Within r2SCAN, HfIr$_{9}$Sc$_{2}$ (P4/mmm, No. 123) is found to have an imaginary part of the interband dielectric function at 3 eV of 19 and an imaginary part of the interband dielectric function at 5 eV of 14.
Ga$_{2}$In$_{2}$Zn (P4/mbm, No. 127) was studied in r2SCAN, where its imaginary part of the interband dielectric function at 3 eV equals 6.0 and its imaginary part of the interband dielectric function at 5 eV equals 1.5.
cubic Laves phase Pd$_{2}$Sr (Fd$\bar{3}$m, No. 227) was studied in r2SCAN, where its imaginary part of the interband dielectric function at 0.5 eV equals 26, its imaginary part of the interband dielectric function at 0.75 eV equals 25, its imaginary part of the interband dielectric function at 1 eV equals 28, its imaginary part of the interband dielectric function at 1.25 eV equals 29, its imaginary part of the interband dielectric function at 1.5 eV equals 30 and its imaginary part of the interband dielectric function at 2 eV equals 23.
Within r2SCAN, CoPTi$_{2}$ (P2$_{1}$/m, No. 11) is found to have an imaginary part of the interband dielectric function at 0.5 eV of 58, an imaginary part of the interband dielectric function at 0.75 eV of 40, an imaginary part of the interband dielectric function at 1 eV of 36, an imaginary part of the interband dielectric function at 1.25 eV of 31, an imaginary part of the interband dielectric function at 1.5 eV of 25 and an imaginary part of the interband dielectric function at 2 eV of 21.
Within r2SCAN, AlO$_{6}$PbTe (P$\bar{3}$1c, No. 163) is found to have an imaginary part of the interband dielectric function at 3 eV of 3.6 and an imaginary part of the interband dielectric function at 5 eV of 0.50.
CuNi$_{9}$Sc$_{2}$ (P4/mmm, No. 123) was studied in r2SCAN, where its imaginary part of the interband dielectric function at 3 eV equals 15 and its imaginary part of the interband dielectric function at 5 eV equals 8.4.
NP$_{3}$S$_{3}$Y$_{8}$ (R$\bar{3}$m, No. 166) was studied in r2SCAN, where its imaginary part of the interband dielectric function at 0.5 eV equals 48, its imaginary part of the interband dielectric function at 0.75 eV equals 16, its imaginary part of the interband dielectric function at 1 eV equals 13, its imaginary part of the interband dielectric function at 1.25 eV equals 11, its imaginary part of the interband dielectric function at 1.5 eV equals 7.0 and its imaginary part of the interband dielectric function at 2 eV equals 3.3.
Ag$_{12}$Au$_{3}$In (P4/mmm, No. 123) was studied in r2SCAN, where its imaginary part of the interband dielectric function at 3 eV equals 2.3 and its imaginary part of the interband dielectric function at 5 eV equals 4.0.